Crystal & Space group & Case & Method & Remark & Result \\
\hline
TiSn$_2$S$_3$Se$_3$ & P3m1 & - & rVV10 & - & elastic modulus C$_{33}$ 35.87 GPa; elastic modulus C$_{44}$ 8.35 GPa; VRH Poisson's ratio 0.281 \\
Al$_3$NAs$_2$ & I$\bar{4}$m2 & +3% (001) biaxial strain & PBEsol & without LO-TO splitting & top zone-centre optical mode 458 cm^-1 \\